compound, case, functional, remark, magnitude of the difference between its faces' vacuum levels [eV]
"substrate-free ZrO₂ film 8 cation layers thick, cut parallel to the (110) plane of the monoclinic P21/c crystal", 2 H₂O adsorbed on each surface per 39 Å² cell, PBEsol on r2SCAN+rVV10 geometries, not checked against measurements; sensitive to the arrangement of H, 0.02
a free-standing (001) film of 6 cation layers cut from tetragonal (P42/nmc) HfO2, "indexed on a 3.6 × 3.6 × 5.2 Å cell, with 2 HF taken up on each face per 25 Å² cell", PBEsol on r2SCAN+rVV10 geometries, not checked against measurements; it may have no barrier to the lower form; sensitive to the arrangement of H; only metastable, 0.01